Calculated properties

Crystal, Space group, Functional, Remark, Highest optical phonon frequency at Γ [1/cm]
trigonal CaMg5As4, "P-3m1, trigonal", HSE06, without LO-TO splitting, 288